{"compound": "trigonal potassium sulphite", "space_group": "P-3m1, No. 164", "system": "Ba_{K} (site 3 of 3), site fraction 1/12", "method": "HSE06", "remark": "doubtful: the cell's symmetry or starting geometry may have kept it from a lower structure", "theoretical largest gap near EF [eV]": 5.211, "theoretical HOMO-LUMO gap [eV]": 0.000}
{"compound": "monoclinic MgPbBr4", "space_group": "P2/m, No. 10", "system": "freestanding sheet, 1-layer slab", "method": "r2SCAN+rVV10", "theoretical energy band gap [eV]": 3.44}